Simulation summary

hybrid DFT (HSE06) gives a (11-20) slab of Ti<sub>4</sub>AuGaC<sub>2</sub> (#187) (thickness t = 6.1 Å) a calculated band gap of 0.00 eV.